First-principles data

Compound  Space group  Method  Mean Bader charge on vanadium atoms [e]  Mean Bader charge on rhenium atoms [e]  Mean Bader charge on silicon atoms [e]
ReV₂Si  Ama2, no. 40  DFT-r2SCAN  0.83  -0.96  -0.71